First-principles data

| Crystal | Symmetry | Theory | Result | experiment |
|---|---|---|---|---|
| Fe4Mo3Si4 | Immm | r2SCAN meta-GGA | total magnetic moment per atom 0.00 μB per atom | - |
| Al2SiO5 | Cc | r2SCAN meta-GGA | formation energy from the elements -3.12 eV/atom | Al2SiO5 (phase not stated): formation enthalpy -2590.3 kJ/mol, or -3.3558 eV/atom (298 K) |